{"formula": "HgZn3S4", "sg": "Pm", "case": "substitutional Al on the Zn site (site 1 of 3), +2% biaxial strain in the (010) plane ({11-20} of the parent hexagonal lattice), 16.7% Al doping", "xc": "PBEsol", "lattice parameter a [Å]": 6.490, "b [Å]": 3.820, "lattice constant c [Å]": 6.861, "doped-site bond distance d_avg, averaged over the 4 nearest neighbours [Å]": 2.324, "change in average atomic volume [%]": 0.927}
{"formula": "InGaAl2Sb4", "sg": "Cm", "xc": "r²SCAN", "shortest interatomic distance d_min [Å]": 2.641}
{"formula": "(001)-oriented FeB-type TiSi surface", "case": "9.9 Å thin film", "xc": "PBEsol", "E_vac − E_F [eV]": 4.14}
{"formula": "(11-20)-oriented Cd2SeTe surface", "sg": "P3m1", "case": "9.1 Å thin film", "xc": "LDA", "theoretical bandgap [eV]": 1.64}